Q: What does r²SCAN+rVV10 give for IrKTe₂ (R3̄m, rhombohedral)?
A: The E_form of the lowest-energy stoichiometric antisite pair is 3.49 eV.